{"compound": "C₂I₄", "space_group": "P2₁/c", "system": "at a pressure of 2 GPa", "method": "HSE06+D3", "lattice parameter a [Å]": 5.870, "b-axis length [Å]": 8.558, "lattice constant c [Å]": 8.086, "calculated density [g cm⁻³]": 5.004, "average nearest-neighbour interatomic distance [Å]": 1.832, "average first-shell bond length around the I site [Å]": 2.080}
{"compound": "ordered ZnS₀.₅Te₀.₅", "space_group": "R3m", "method": "r²SCAN", "lattice parameter a [Å]": 4.073, "lattice constant c [Å]": 60.04, "calculated density [g cm⁻³]": 5.032, "average nearest-neighbour interatomic distance [Å]": 2.430}